Calculated properties

At the r2SCAN meta-GGA level, wurtzite AlN containing 8.33 at.% scandium relative to total cations (unstressed, disorder represented by a single Al₄₄Sc₄N₄₈ quasirandom cell) shows a cell length a of 3.145 Å and a lattice parameter c of 4.995 Å. At the r2SCAN+rVV10//rev-vdW-DF2 level, cyclo[C(CCH2)CHCHCHCH] adsorbed on Ni-terminated δ-Ni2Si(100) (axes b < a < c) (remark: the same calculation in rev-vdW-DF2 missed its lab check) shows an adsorption energy ΔE_ads (exothermic negative) of -3.34 eV and a formation energy (reference species: CH₄(g), H₂(g)) of 8.07 eV.